* intermetallic Fe5RuPd4 in Cmmm, -3% biaxial strain in the (100) plane: DFT-r2SCAN net magnetic moment μ 1.73 μB/atom
* Na2Mn3Cl8 (sodium manganese chloride) in R-3m, spins 120° order: AM05 net magnetic moment μ 0.00 μB/atom
* SrCoPdO6 (strontium cobalt palladium oxide) in P-31m, -2% uniaxial strain along [0001]: DFT-r2SCAN (remark: doubtful: a missing or small moment may come from starting with too little spin, or none) net magnetic moment μ 0.22 μB/atom
* VAu3 in Pm-3m: OFR2 net magnetic moment μ 0.86 μB/atom
* ZnCoBa2O2S2 in P3m1, on the lattice of Sr2CoZnO2S2: TPSS net magnetic moment μ 0.38 μB/atom
* intermetallic ScCo in Cmcm, on the lattice of YCo: DFT-PBEsol net magnetic moment μ 0.19 μB/atom
* intermetallic MnFeCoNi in R3m, +3% biaxial strain in the (0001) plane: optPBE-vdW net magnetic moment μ 0.91 μB/atom; vs experiment: unstrained MnFeCoNi (fcc, Fm-3m): saturation moment per atom 0.19 μB (as-cast, not at 0 K)
* MgCrF5 (magnesium chromium fluoride) in C2/c, spins up-down-up-down: DFT (LDA) net magnetic moment μ 0.00 μB/atom
* Fe2PtNiN (iron platinum nickel nitride) in P4/mmm, at 15 GPa: v2-sregTM net magnetic moment μ 1.22 μB/atom
* rosiaite-type NiSb2O6 in P-31m, at 3 GPa: DFT-r2SCAN net magnetic moment μ 0.22 μB/atom
* intermetallic LiMnAu2 in Fm-3m, spins parallel: DFT (LDA) net magnetic moment μ 1.04 μB/atom
* intermetallic Ni3In in Pm-3m: TPSS net magnetic moment μ 0.20 μB/atom
* intermetallic Pt5Ni7 in C222: EV93 net magnetic moment μ 0.53 μB/atom
* intermetallic TiMnCo6 in P4/mmm, +0.5% biaxial strain in the (001) plane: DFT-r2SCAN (remark: doubtful) net magnetic moment μ 1.45 μB/atom
* intermetallic TbPt4Au in F-43m: DFT-HSE06 net magnetic moment μ 1.01 μB/atom
* intermetallic NpAlGa in P63/mmc: DFT-PBEsol net magnetic moment μ 1.18 μB/atom
* Cr2O3 (chromium oxide) in Immm, spins 120° spiral: DFT-r2SCAN net magnetic moment μ 0.00 μB/atom
* intermetallic Mn2NiPdAl4 in Pmmm, +4.5% biaxial strain in the (001) plane: SOGGA net magnetic moment μ 0.56 μB/atom
* MnNi7 in Fm-3m: DFT-PBEsol net magnetic moment μ 0.97 μB/atom
* Cu2CoSnS4 (copper cobalt tin sulfide) in Fmm2, -3% uniaxial strain along [010]: MS2 net magnetic moment μ 0.00 μB/atom
* Zr4FeN2 (zirconium iron nitride) in Cmcm, spins ferromagnetic: HSEsol net magnetic moment μ 0.17 μB/atom
* Fe3As2O8 in P-1, +2% biaxial strain in the (001) plane: SCAN+rVV10 net magnetic moment μ 0.92 μB/atom
* Cu2ZnO4 (copper zinc oxide) in Fd-3m: DFT (LDA) net magnetic moment μ 0.38 μB/atom
* Na2MnF6 (sodium manganese fluoride) in P-31m, spins alternating (10-10) planes: TM net magnetic moment μ 0.00 μB/atom